{"formula": "RaAg2SnS4", "sg": "I222", "xc": "r2SCANh", "calculated width of the largest electronic gap close to E_F [eV]": 1.525, "calculated energy separation between the highest filled and lowest empty states [eV]": 1.525}
{"formula": "HPN2", "sg": "P212121", "xc": "DD-r2SCANH", "calculated width of the largest electronic gap close to E_F [eV]": 7.749, "calculated energy separation between the highest filled and lowest empty states [eV]": 7.749}
{"formula": "Bi2SSe2", "sg": "C2/m", "case": "point defect Ge_Bi, 1 in 14", "xc": "HSE", "remark": "doubtful", "calculated width of the largest electronic gap close to E_F [eV]": 0.418}
{"formula": "Rb2AcLaSe4", "sg": "P2/m", "case": "point defect Ba_La, 1 in 4", "xc": "HSE", "calculated width of the largest electronic gap close to E_F [eV]": 3.192, "calculated energy separation between the highest filled and lowest empty states [eV]": 0.000}